1. Fe3Ge (I4/mmm): DFT-r2SCAN total magnetic moment per atom 1.92 Bohr magnetons per atom [measured: Fe3Ge (ε (hexagonal), P63/mmc): saturation moment per atom = 1.65 μB]
2. CsTlF4 (I41/a): DFT-r2SCAN total magnetic moment per atom 0.00 Bohr magnetons per atom
3. BaPa2O6 (R-3m): DFT-r2SCAN total magnetic moment per atom 0.00 Bohr magnetons per atom
4. FeAsO4 (Cmmm): r²SCAN+U total magnetic moment per atom 0.00 Bohr magnetons per atom
5. WOs3 (P63/mmc): DFT-r2SCAN total magnetic moment per atom 0.00 Bohr magnetons per atom
6. Cu3Hg(OH)6Cl2 (R-3m): DFT-r2SCAN total magnetic moment per atom 0.00 Bohr magnetons per atom
7. Fe2WO6 (Pbcn): r²SCAN+U total magnetic moment per atom 0.00 Bohr magnetons per atom
8. InAsS4 (I-4): DFT-r2SCAN total magnetic moment per atom 0.00 Bohr magnetons per atom
9. CaHg2I2 (P-3m1): r²SCAN+rVV10 total magnetic moment per atom 0.00 Bohr magnetons per atom
10. Sr2FeSiO6 (Fm-3m): r²SCAN+U total magnetic moment per atom 0.40 Bohr magnetons per atom
11. Ti2SnB (R-3m): DFT-r2SCAN total magnetic moment per atom 0.00 Bohr magnetons per atom
12. MnNi2Zn2 (R-3m): DFT-r2SCAN total magnetic moment per atom 0.00 Bohr magnetons per atom
13. InIBr2 (C2/m): optB86b-vdW total magnetic moment per atom 0.00 Bohr magnetons per atom
14. CsHSO4 (P-1): r²SCAN+rVV10 total magnetic moment per atom 0.00 Bohr magnetons per atom
15. Mn2TiWO6 (R3): DFT-r2SCAN total magnetic moment per atom 0.80 Bohr magnetons per atom
16. OH2SeCl2 (P1): r²SCAN+rVV10 total magnetic moment per atom 0.00 Bohr magnetons per atom